formula & case & theory & remark & E$_{TS}$(covered) − E$_{TS}$(clean), both relative to the gas phase [eV] \\
\hline
reaction CH3OH* → CH3* + OH* on Mo(110) precovered with 1.1 PhMe per nm² & 1.75 nm² cell & optB88-vdW//rev-vdW-DF2 & the same calculation in rev-vdW-DF2 missed its lab check on clean surfaces' barriers; the clean surface's cell may differ in width & -0.05 \\